Formula	Space group	Functional	Remark	Result
PrCuO3	R-3c	r²SCAN+U	4f levels left out	calculated bandgap energy 0.75 eV
ordered Mg$_{0.5}$Zn$_{0.5}$Se	P$\bar{4}$m2	r²SCAN+rVV10	-	compression modulus 58 GPa